Calculated properties

Mg3Pt12Ge (P4/mmm) was studied in r²SCAN, where its color coordinate L* equals 84, its a* equals -1, its yellowness (b*) equals 4 and its colour coordinate C* (CIELAB) equals 4.
Sr3Rh4As4 (Pmmm) was studied in r²SCAN, where its color coordinate L* equals 77, its a* equals -2, its yellowness (b*) equals 6 and its colour coordinate C* (CIELAB) equals 6.
BaNiIn4 (Pmma) was studied in r²SCAN, where its color coordinate L* equals 82, its a* equals 1, its yellowness (b*) equals 2 and its colour coordinate C* (CIELAB) equals 2.
Within r²SCAN, TaWGe (P-62m) is found to have a color coordinate L* of 80, an a* of -3, a yellowness (b*) of 2 and a colour coordinate C* (CIELAB) of 4.
Within r²SCAN, LaAu4In3 (R-3m) is found to have a color coordinate L* of 85, an a* of 1, a yellowness (b*) of -3 and a colour coordinate C* (CIELAB) of 3.
La2Ni3PdSb4 (P-4m2) was studied in r²SCAN, where its color coordinate L* equals 75, its a* equals 0.00, its yellowness (b*) equals 5 and its colour coordinate C* (CIELAB) equals 5.
TaFe2Pd (P4/mmm) was studied in r²SCAN, where its color coordinate L* equals 82, its a* equals -2, its yellowness (b*) equals -1 and its colour coordinate C* (CIELAB) equals 2.
Within r²SCAN, YScPdZn (P4mm) is found to have a color coordinate L* of 74, an a* of 5, a yellowness (b*) of 12 and a colour coordinate C* (CIELAB) of 13.
Within r²SCAN, Hf4VBi2 (I4/mcm) is found to have a color coordinate L* of 78, an a* of -1, a yellowness (b*) of 1 and a colour coordinate C* (CIELAB) of 1.
Within r²SCAN, Y6Ir5Ag (Immm) is found to have a color coordinate L* of 75, an a* of 7, a yellowness (b*) of 14 and a colour coordinate C* (CIELAB) of 16.
Within r²SCAN, Sc2RuGe (P4/mmm) is found to have a color coordinate L* of 76, an a* of 3, a yellowness (b*) of 1 and a colour coordinate C* (CIELAB) of 4.
MgIn3Bi2 (I41/amd) was studied in r²SCAN+rVV10, where its color coordinate L* equals 87, its a* equals 0.00, its yellowness (b*) equals -1 and its colour coordinate C* (CIELAB) equals 1.